Computed values

With the study of doping limits (r2SCAN, against HSE06's band edges), we obtain for monoclinic Ag2CdGeS4 (space group Pc, #7) a p-type pinning energy relative to the VBM of 0.42 eV, an n-type doping limit below the conduction band minimum of 0.38 eV and a lower of the two doping limits, each measured into the gap from its band edge of 0.38 eV. Calculations on tetragonal La2O2Te (space group I4/mmm, #139) with the study of doping limits (r2SCAN+rVV10, against HSE06's band edges) yield a p-type pinning energy relative to the VBM of -0.44 eV and an n-type doping limit below the conduction band minimum of -0.83 eV. With the study of doping limits (r2SCAN, against HSE06's band edges), we obtain for trigonal Cu3Sc2AlO6 (space group P-3m1, #164) a p-type pinning energy relative to the VBM of -0.69 eV and an n-type doping limit below the conduction band minimum of 2.82 eV. Calculations on CdGeN2 (space group I-42d) with the study of doping limits (r2SCAN, against HSE06's band edges) yield a p-type pinning energy relative to the VBM of 1.17 eV, an n-type doping limit below the conduction band minimum of -1.24 eV and a lower of the two doping limits, each measured into the gap from its band edge of -1.24 eV.